Computed values

TlBr2Cl [Pnna] by r²SCAN+rVV10 => E(VB) − E(VB−1) 0.00 eV
NaIrAs [#129] by r2SCAN meta-GGA => product of resistivity and electron mean free path along the least favourable axis 21.1 ×10⁻¹⁶ Ω m²